Computed values

| Formula | Symmetry | Method | Result | experimental value |
|---|---|---|---|---|
| CaGeO3 wollastonite | P-1 | r²SCAN | ρ_calc 3.67 g/cm^3; energy relative to competing phases 16 meV atom⁻¹; cohesive energy 5.39 eV/atom | density 3.75 g/cm³ (wollastonite type) |
| Mg₃Pd | P6₃cm | r²SCAN | ρ_calc 3.90 g/cm^3; energy relative to competing phases 3 meV atom⁻¹; cohesive energy 2.73 eV/atom; density of states at the Fermi energy 0.45 per eV per atom | - |